First-principles data

InGaZnO4 (space group P2/m), W substituting for In next to an In vacancy, Ga and Zn ordered in rows, charge +1, spin 1/2, on the In site with 6 O at a mean 2.19 Å and the In site with 6 O at a mean 2.19 Å, about C1 symmetry, nucleus: In with 6 O at 2.07 to 2.47 Å, 4.05 Å from the atom with the most spin
functional: DFT-HSE06
remark: the isotropic part lacks core polarization
principal ¹¹⁵In hyperfine value (smallest in size): -3.59 MHz
principal ¹¹⁵In hyperfine value (middle in size): -4.20 MHz
principal ¹¹⁵In hyperfine value (largest in size): -4.31 MHz